Computed values

substitutional N on the O site near the interface of Al2O3 on Al0.25Ga0.75N(0001), 1.7 Å into the amorphous Al2O3 from interface 2, the N face, (000-1), of Al0.25Ga0.75N against Al2O3, at a site bonded to 3 Al, Fermi level at the VBM of Al0.25Ga0.75N, against N2 molecules and O2 molecules by HSE06 (remark: one site in one model; includes a wider rearrangement of the stack; not converged with the cell's size; not checked against measurements) => ΔEf, charge state +2 3.59 eV